First-principles data

Compound  System  Functional  Remark  Result
gaseous AlMe2(NC4H8)  name: dimethyl(pyrrolidino)aluminium  r2SCAN-D4//ωB97X-D3(BJ)  this method's mean absolute error is over its lab check's limit  ionisation energy (vertical) 7.84 eV
gaseous ScCp2H  name: bis(cyclopentadienyl)hydridoscandium  ωB97M-V//ωB97X-D3(BJ)  not checked against measurements  ionisation energy (vertical) 8.59 eV; IP_ad (cation rearranges during geometry optimization) 7.00 eV; adiabatic electron affinity Eea 0.30 eV; anion VDE 0.34 eV